Simulation summary

HCOOH adsorbed on amorphous HfO2 with 6.7 OH per nm² (coverage 0.84 per nm², intact) was studied in HSE06-D3//r²SCAN+rVV10 (remark: not checked against measurements; one small patch, and a learned potential made the glass; at best metastable, as a reacted form is lower in r2SCAN+rVV10), where its adsorbate binding energy Eb (more negative = stronger binding) equals -1.19 eV. CH2 adsorbate on the clean (0001) surface of ruthenium (molecularly adsorbed at 0.99 per nm²) was studied in rev-vdW-DF2 (remark: the same calculation in r2SCAN+rVV10 missed its lab check), where its adsorbate binding energy Eb (more negative = stronger binding) equals -4.72 eV. Within rev-vdW-DF2//r²SCAN+rVV10, atomic N on bare m-ZrO2 (-111) (adsorbate loading of 0.75 per nm²) (remark: not checked against measurements; a bond of the surface opens) is found to have an adsorbate binding energy Eb (more negative = stronger binding) of -2.45 eV and an adsorption energy with respect to 1/2 N2(g) of 2.71 eV. Within RPBE-D3//r²SCAN+rVV10, SiMe3F adsorbed on Si(100)-(2×1), with one OH and one H on each dimer, and every OH on the same side of the row (molecularly adsorbed at 0.85 per nm²) (remark: not checked against measurements) is found to have an adsorbate binding energy Eb (more negative = stronger binding) of -0.40 eV.